{"compound": "Co3Ni2Ir2", "space_group": "C2/m, No. 12", "method": "r²SCAN", "heat of formation [eV per atom]": 0.04}
{"compound": "KTl2VO4", "space_group": "Pmn21, No. 31", "method": "r2SCAN+rVV10", "heat of formation [eV per atom]": -1.90}
{"compound": "RbLi2RuCl8", "space_group": "P-1, No. 2", "method": "r2SCAN+rVV10", "heat of formation [eV per atom]": -1.41}
{"compound": "C17H19ClN2Ti", "space_group": "P-1", "method": "r2SCAN+rVV10", "heat of formation [eV per atom]": -0.17}
{"compound": "Y5CuAg4", "space_group": "P4/mmm, No. 123", "method": "r²SCAN", "heat of formation [eV per atom]": -0.30}
{"compound": "Ba3In2As4", "space_group": "C2/m, No. 12", "method": "r2SCAN+rVV10", "heat of formation [eV per atom]": -1.05}
{"compound": "Ba2PdThO6", "space_group": "Fm-3m", "method": "r²SCAN", "heat of formation [eV per atom]": -2.66}
{"compound": "C14H6K2O18Tb2", "space_group": "P-1, No. 2", "method": "r2SCAN+rVV10", "heat of formation [eV per atom]": -1.41}